Simulation summary

Within r2SCAN+rVV10, the etch step (*N)2(*NH)Si(NH2) + HF(g) + HF(g) → (*N)(*NH)SiF(NH2) + *NH + HF(g) (HF breaking the Si-N back bond (to *N), with a second HF as the proton's relay) on β-Si3N4(0001) passivated by 6.0 NH2 and 6.0 NH per nm² (simulation cell with a 1.50 nm² cross-section parallel to the surface) (remark: a proton is already shared or passed in the adsorbed state) is found to have a zero-point-energy correction to the reactant co-adsorption energy before reaction of 0.17 eV.